Within rSCAN, RuCo$_{2}$CuAl$_{4}$ in R$\bar{3}$m, rhombohedral is found to have an E$_{f}$ of -0.47 eV/atom.
CrCu$_{4}$ in I4/m, tetragonal was studied in DFT (LDA), where its calculated band gap E$_{g}$ equals 0.00 eV.
PbFBr in Cmcm, orthorhombic (initial space group P21/m) was studied in hybrid DFT (HSE06) (remark: doubtful: it includes the strain energy of another functional's geometry), where its E$_{f}$ equals -1.72 eV/atom.
Within PBEsol+SOC, Mn$_{2}$Mo$_{3}$Pt$_{2}$Ni$_{3}$ in P4/mmm, tetragonal is found to have an electronic DOS in a window of about ±0.2 eV centered on the Fermi energy of 0.877 states/eV per atom, a maximum local spin moment of 3.241 Bohr magnetons and a maximum magnitude of the site-projected orbital moment of 0.021 Bohr magnetons.
Ag$_{2}$Au$_{5}$ in R$\bar{3}$m, rhombohedral was studied in PET-OMat-S (machine-learned potential), where its K$_{0}$ equals 119 GPa.
Y2IrZn in P4/mmm was studied in SevenNet-l3i5 (machine-learned potential), where its lowest Γ-point phonon frequency excluding acoustic modes (imaginary reported as negative) equals 84.05 1/cm.
Within DFT (LDA), Hg$_{2}$Zn$_{5}$S$_{5}$Se$_{2}$ in R3m, rhombohedral ((0001) biaxial strain, ε = +1.6%) is found to have a calculated band gap E$_{g}$ of 0.60 eV.
IrCo$_{3}$CuAl$_{3}$ in P4mm, tetragonal was studied in DFT-PBEsol, where its V/N equals 12.1 Å^3/atom.
Within DFT-PBEsol, CaSnZn$_{2}$O$_{4}$ in Pmm2, orthorhombic is found to have a hole effective mass (harmonic mean over directions) of 3.098 m_e.
YIn$_{2}$AlSb$_{4}$ in I4/mmm, tetragonal was studied in PET-MAD-S 1.6 (machine-learned potential), where its C44 equals 9.42 GPa, its ν$_{H}$ equals 0.346, its longitudinal acoustic velocity (polycrystalline average) equals 3.769 km/s, its isotropic aggregate V$_{S}$ equals 1.829 km/s and its θ$_{D}$ from the mean sound velocity equals 201.7 K.
Pb$_{4}$MgS$_{3}$Se$_{2}$ in I4mm, tetragonal was studied in DFT (r2SCAN), where its V/N equals 26.4 Å^3/atom.
Within HSEsol, Ru$_{3}$GaGe$_{2}$ in P6$_{3}$/mmc, hexagonal is found to have an electronic DOS in a window of about ±0.4 eV centered on the Fermi energy of 0.695 states/eV per atom.
Sn$_{2}$AsP in Amm2, orthorhombic was studied in PET-MAD-S 1.6 (machine-learned potential), where its E$_{f}$ equals -0.03 eV/atom.
V2MoTe6 in C2/m (+1.5% uniaxial strain along [100], other dimensions held) was studied in rMS-RPBEl (remark: doubtful), where its electronic DOS in a window of about ±0.2 eV centered on the Fermi energy equals 0.368 states/eV per atom.
HfSbTe$_{4}$ in C2/m, monoclinic was studied in vdW-DF2, where its calculated band gap E$_{g}$ equals 0.00 eV.
In$_{2}$PBi in I$\bar{4}$2d, tetragonal was studied in DFT-PBEsol, where its V/N equals 30.7 Å^3/atom.